Calculated properties

monoclinic zirconium oxide [P21/c], defect pair of substitutional carbon on the oxygen site and an oxygen vacancy, charge +1, spin 1/2, on the O site with 4 Zr at a mean 2.21 Å and the O site with 3 Zr at a mean 2.09 Å, about C1 symmetry, nucleus: Zr with 5 O at 2.05 to 2.18 Å and 1 C at 2.18 Å, 2.18 Å from the atom with the most spin; DFT-HSE06 (remark: this charge is never the stable one); e²qQ/h (⁹¹Zr) -41.8 MHz; η 0.45; N↑ − N↓ in the atom's Voronoi cell 0.026 electrons; local s-channel spin population (PAW-sphere projection) 0.003 electrons; local p-channel spin population (PAW-sphere projection) 0.002 electrons; d contribution to the site's PAW-sphere spin magnetisation 0.016 electrons